DFT results

1. amorphous gallium zinc oxide with an atomic Ga:Zn ratio of 2:1, O atom (bonded to 3 Ga; 3.17 Å from the defect) at an O vacancy with one H 2.3 Å away (charge -1; as H on metal; the missing O was bonded to 2 Ga and 1 Zn; the metals nearest to the vacant site are Zn at 1.2 Å, Ga at 1.7 Å, Ga at 2.5 Å, Ga at 3.0 Å and Ga at 3.1 Å): r²SCAN (remark: not checked against measurements; a learned potential made the glass; metals trap two of the electrons; without the cell's charged background, about 0.2 eV higher per unit of positive charge; with the core hole its sign may differ) O 1s binding energy shift without final-state effects, relative to the O average in the defect-free film 0.16 eV, initial-state ΔBE(O 1s) vs. the same atom without the defect -0.47 eV
2. amorphous indium zinc oxide with an atomic In:Zn ratio of 2:1, In atom (bonded to 5 O; 4.00 Å from the defect) at an O vacancy (charge 0; the missing O was bonded to 3 In and 1 Zn; nearest metals Zn at 1.8 Å, In at 1.8 Å, In at 2.5 Å, In at 2.7 Å and Zn at 3.8 Å): HSE06 on r2SCAN geometries (remark: such values missed their lab check, which had only other elements; a learned potential made the glass) QCC C_Q for In-115 400 MHz
3. sapphire (Al2O3), substitutional Zr impurity at the Al site neighboring a substitutional Ca impurity at the Al site (ZrAl–CaAl), charge -1, spin 1/2, about C3 symmetry, nucleus: Zr with 6 O at 2.07 to 2.14 Å, part of the defect and with the most spin: HSE06 (remark: not checked against measurements) ⁹¹Zr quadrupole coupling constant C_Q 10.5 MHz, asymmetry parameter η 0.00
4. Ir (Fm-3m), Ru on one Ir site paired with O displaced from the center of a second, vacant Ir site, 108-site supercell, pair separation 4.56 Å, lattice-site separation 3.85 Å, no common host neighbors, O coordinated by 3 Ir: r²SCAN relaxation volume difference ΔΩ_rel (pair minus sum of isolated defects) 0.0 Å^3, maximum host-atom displacement 0.10 angstrom, partial charge on ruthenium from Bader analysis 0.36 e, closest Ru-Ir contact 2.68 angstrom, off-center displacement of Ru 0.02 angstrom, partial charge on oxygen from Bader analysis -0.79 e
5. bare cubic TaN(100), distorted, C atom (bonded to 3 H and Ga) of intact adsorbed GaMe3, coverage 0.65 per nm²: PBEsol ΔSCF on r2SCAN+rVV10 geometries (remark: its lab check passed, but had no case like this; the thin slab distorts; the surface is metastable, as it has a lower form; the slab is probably too thin, so it may be 0.4 eV off) C 1s BE (vs. E_F, one-point calibration to experiment) 284.45 eV
6. 2H-WSe2, substitutional Cl impurity at the Se site (ClSe), 2H polytype, at the measured lattice, charge +1, C3v symmetry, atom: the defect's Cl, with 3 W as neighbours: r²SCAN on-site force constant along the stiffest axis (all other atoms fixed) 10.3 eV/Å², on-site IFC (intermediate axis, other atoms fixed) 9.63 eV/Å², on-site force constant along the softest direction (all other atoms fixed) 9.39 eV/Å²
7. a layer of atomic F on the Ru(10-10) surface, 10.1 F atoms/nm²: BEEF-vdW on rescaled rev-vdW-DF2 geometries (remark: the same calculation in rev-vdW-DF2 missed its lab check on pure metals) integral adsorption energy per F atom relative to gaseous HF − ½ H2, negative if exothermic -0.33 eV
8. amorphous multicomponent oxide with In, Ga and Zn cations in a mole ratio of 5:1:6, O atom (bonded to 2 In, 1 Ga and 1 Zn at 1.88 to 2.39 Å), pristine, quenched model 5: r2SCAN with semicore states (remark: such values missed their lab check; a learned potential made the glass; the sign means little, as η is near 1) ¹⁷O C_Q 1.87 MHz